Computed values

Fe2Ni2Ir [#115]
functional: r²SCAN
calculated band gap: 0.00 eV

KClF6 [#148]
functional: r²SCAN
volume: 14.1 Å³ per atom

Cs12C2Te5 [P-62m]
functional: r²SCAN
density: 4.03 g/cm³
energy above competing phases: 66 meV/atom
cohesive energy: 2.75 eV/atom

Y5VB6C3 [P3m1]
functional: r²SCAN
volume: 12.7 Å³ per atom

NiHf2GeTe5 [P-3m1]
functional: r2SCAN+rVV10
volume: 26.9 Å³ per atom

YPt [Pm-3m]
functional: r²SCAN
net magnetic moment: 0.00 μB per atom

α-plumbous fluoride
functional: G₀W₀@r2SCAN (with r2SCAN's spin-orbit coupling added)
calculated least direct gap by G0W0 with spin-orbit coupling: 6.69 eV
calculated excess of the least direct gap over the band gap by G0W0 with spin-orbit coupling: 0.27 eV

Mn2Rh2S5 [#15]
functional: r2SCAN+rVV10
formation energy: -0.75 eV per atom

LiV4TlC42S8 [P1]
functional: r²SCAN
remark: the magnetic order is undecided
largest atomic moment: 1.33 μB
magnetisation: 0.10 T
size of the spin polarisation at Fermi level: 70 %

Ca3RuInP4 [P21212]
functional: r²SCAN
density: 3.74 g/cm³
cohesive energy: 4.09 eV/atom
states at Fermi level: 0.226 per eV per atom

TaWC2 [#166]
functional: r²SCAN
density: 15.05 g/cm³
energy above competing phases: 230 meV/atom
cohesive energy: 7.99 eV/atom
states at Fermi level: 0.37 per eV per atom

CuGaGe2As4 [I-4]
functional: HSE06 with spin-orbit coupling
excess of the least direct gap over the band gap by HSE06 with spin-orbit coupling: 0.00 eV
narrowing of HSE06's band gap by spin-orbit coupling: 0.08 eV